Calculated properties

ordered In0.4Ga0.6As0.2Sb0.8 (#44), neutral Ga antisite on the In site (Ga_In) (next to 2 As and 2 Sb), 30-atom supercell, referenced to the pure elements; SCAN+rVV10 (remark: doubtful: it includes the strain energy of another functional's geometry); defect formation energy: 0.1 eV
CdHg3ZnSe5 (Imm2), neutral Hg vacancy (site 1 of 3), 30-atom cell, from the pure elements; LDA (remark: doubtful: it includes the strain energy of another functional's geometry); defect formation energy: 2.6 eV